| Crystal | System | Method | Remark | Result |
|---|---|---|---|---|
| the reaction acac* → CH3C(CH)O* + CH3CO* on Ir(100) | acac: acetylacetonate | harmonic transition-state theory on optB88-vdW//rev-vdW-DF2 | the same calculation in rev-vdW-DF2 missed its lab check on barriers | log10 of the forward rate constant in s⁻¹ (200 °C) 9.0; log10 of the forward rate constant in s⁻¹ (300 °C) 9.7; log10 of the forward rate constant in s⁻¹ (400 °C) 10.3; log10 of the backward rate constant in s⁻¹ (300 °C, per site at unit coverages) 2.7 |
| RuOF4* dissociation to RuOF3* + F* on CH3/Ru(0001) with 5.9 CH3 species/nm² | lateral cell area: 1.02 nm² | harmonic transition-state theory on rev-vdW-DF2 | this method missed its lab check on clean surfaces' barriers; the saddle has no imaginary mode on a rigid slab; may be too fast, as any rise to the separated fragments isn't counted | log10 of the forward rate constant in s⁻¹ (200 °C) 9.1; log10 of the forward rate constant in s⁻¹ (300 °C) 9.9; log10 of the forward rate constant in s⁻¹ (400 °C) 10.4 |